Computed values

γ-gallium selenide, two-dimensional structure, 1 layer by rev-vdW-DF2 => cleavage energy 0.25 J/m²